We ran DD-RSH-CAM on a substitutional Ir impurity at the Al site (Ir$_\text{Al}$) in zincblende AlP (F$\bar{4}$3m, #216) and found that its distance from the Ir atom to its nearest neighbour, P (charge -1) is 2.33 Å and its displacement of the Ir atom from the lattice site (charge -1) is 0.01 Å.